At the HSE06+D3(BJ) level, Bi3SbTe4Br4 [Cm] shows a conduction-band effective mass of 0.42 m_e.
At the LDA (VWN) level, SrCaLi2P2 [P-3m1] shows a conduction-band effective mass of 0.47 m_e.
According to r2SCAN+D3(BJ), Cs3KRb2Au3I3 [Cm] (remark: doubtful) has a conduction-band effective mass of 0.56 m_e.
According to r²SCAN, VNO [I4_1md] has a conduction-band effective mass of 0.48 m_e.
According to MS1, LuInB2O6 [R-3] has a conduction-band effective mass of 0.55 m_e.
At the GGA-PBEsol level, HgRh2O4 [Fd-3m] shows a conduction-band effective mass of 0.49 m_e.
According to LDA, Mg2Cd2HgTe5 [Imm2] has a conduction-band effective mass of 0.07 m_e.
According to r2SCAN+rVV10+SOC, C3BrN [P2_1/m] (remark: doubtful: it relaxed to a cell whose proportions differ from the given one's by over 8%) has a conduction-band effective mass of 0.97 m_e.
According to PBEsol+D4, Ga2SSe2 [Imm2] has a conduction-band effective mass of 0.15 m_e.
According to r²SCAN, SrLaAsS [R3m] has a conduction-band effective mass of 0.37 m_e.
According to GGA-PBEsol, MgHg2Pb2S5 [Imm2] has a conduction-band effective mass of 0.34 m_e.
At the GGA-PBEsol level, MgLiCuSnSe4 [I-4] shows a conduction-band effective mass of 0.11 m_e.
At the revTPSS level, LiCa2NTe [P4/mmm] shows a conduction-band effective mass of 0.26 m_e.
At the TASK level, Sr2LaSbO6 [C2/m] shows a conduction-band effective mass of 0.61 m_e.
According to r²SCAN, Cs2Cd3Zr2S8 [P-1] (remark: doubtful) has a conduction-band effective mass of 1.98 m_e.
At the SCAN level, KPS2 [P-3m1] shows a conduction-band effective mass of 0.23 m_e.
According to r²SCAN, KAg2PSe4 [I-42m] has a conduction-band effective mass of 0.19 m_e.
At the r²SCAN level, Ba3Sr2N2S2 [Cm] shows a conduction-band effective mass of 0.37 m_e.
According to N12, BaPbW2O8 [I-4m2] has a conduction-band effective mass of 1.35 m_e.
According to r²SCAN, Zn2Cd2SeS3 [P1] has a conduction-band effective mass of 0.15 m_e.
At the r²SCAN level, Li2LaBiSe2S2 [P2/m] shows a conduction-band effective mass of 0.39 m_e.
At the TASK level, CaBeGe [F-43m] shows a conduction-band effective mass of 0.38 m_e.
According to HSE, LiCuHgSnS4 [I-4] has a conduction-band effective mass of 0.19 m_e.
At the MS2 level, Cu2ZnI4 [I-42m] shows a conduction-band effective mass of 0.25 m_e.
At the HSE level, Sn4PbTe5 [I4] shows a conduction-band effective mass of 0.13 m_e.
According to r²SCAN, ZnInAsSe [R3m] has a conduction-band effective mass of 0.06 m_e.
At the r2SCAN+D3(BJ)-ATM level, Rb3K3OSe2 [Fmm2] shows a conduction-band effective mass of 0.34 m_e.
According to r2SCAN+D3(BJ), CaZn3S4 [Amm2] has a conduction-band effective mass of 0.20 m_e.
According to GGA-PBEsol, Li2CaSe2 [P-3m1] has a conduction-band effective mass of 0.60 m_e.
According to GGA-PBEsol, Cs2CaSe2 [Ibam] has a conduction-band effective mass of 0.30 m_e.
At the r2SCAN+D3(BJ) level, BaSiF6 [Fm-3m] shows a conduction-band effective mass of 0.63 m_e.
At the TM level, Al6As5Sb [P-4m2] (remark: doubtful) shows a conduction-band effective mass of 0.31 m_e.